Within HSEsol, AgAl3 (Pmmm) (on the lattice of NiAl3) is found to have a DOS near E$_F$ (about ±0.2 eV) of 0.252 states/eV per atom and a Fermi-surface average of v$_F$ of 13.60 10⁵ m/s. A15 SnV$_3$ ((001) in-plane biaxial strain of +0.5%) was studied in DFT-HSE06, where its DOS near E$_F$ (about ±0.2 eV) equals 0.810 states/eV per atom, its strain energy per atom equals 0.945 meV atom⁻¹ and its mean in-plane stress (negative in compression) equals 1.907 GPa. Within DFT-r2SCAN, rhombohedral Al$_4$Pt$_2$Ru (R$\bar{3}$m) (uniaxial strain ∥ [0001]: +2%, transverse dimensions constant) is found to have a DOS near E$_F$ (about ±0.2 eV) of 0.247 states/eV per atom, a strain energy per atom of 5.430 meV atom⁻¹ and a stress along the uniaxial loading direction (positive for tension) of 5.638 GPa. tetragonal Mo$_7$V (P4/mmm) was studied in BLYP, where its DOS near E$_F$ (about ±0.2 eV) equals 0.634 states/eV per atom.